First-principles data

strontium scandium silver telluride (SrScAgTe3) (space group Cmcm) / MS0 / calculated Eg^dir: 0.938 eV
lead tin cadmium telluride (Pb3Sn2CdTe6) (space group C2/m) / AM05 (remark: doubtful: the gap is so narrow that the bands may be crossed or inverted) / calculated Eg^dir: 0.579 eV
titanium tin sulfide (Ti2Sn3S10) (space group P-3m1) / rVV10 / calculated Eg^dir: 0.526 eV
ordered Cd0.2Zn0.8S0.6Te0.4 (space group R3m), under biaxial strain of +1.5% in the (11-20) plane, other dimensions fixed / HSE06 / calculated Eg^dir: 1.143 eV / E_strain: 4.577 meV/atom / average in-plane stress (tensile positive): 1.927 GPa
AlInSi2S6 (space group Cm), +2.4% uniaxial strain along [100], other dimensions held / HSE06+D3(BJ) / calculated Eg^dir: 2.502 eV / E_strain: 2.328 meV/atom / axial stress under uniaxial loading (tensile positive): 1.445 GPa
ordered In0.4Ga0.6As0.2P0.8 (space group Imm2) / PBEsol0+SOC / calculated Eg^dir: 2.146 eV
AsSeCl (space group P63mc) / LC-ωPBE / calculated Eg^dir: 5.718 eV
PbCs2Cl2At2 (space group I4/mmm), P = 1.5 GPa / r2SCAN / calculated Eg^dir: 2.590 eV
ordered In0.5Ga0.5P0.5As0.5 (space group P3m1), biaxially strained by -0.8% in the (10-10) plane / HSE06 / calculated Eg^dir: 0.834 eV / E_strain: 1.442 meV/atom / average in-plane stress (tensile positive): -1.196 GPa
ordered Cd0.4Hg0.4Zn0.2Se (space group R3m), biaxially strained by -1.2% in the (10-10) plane / r2SCAN0 / calculated Eg^dir: 1.443 eV / E_strain: 2.025 meV/atom / average in-plane stress (tensile positive): -0.983 GPa
K2RbH2F (space group I4/mmm) / MS1 / calculated Eg^dir: 4.553 eV
ordered BiOBr0.5I0.5 (space group P4mm) / MS1 / calculated Eg^dir: 2.225 eV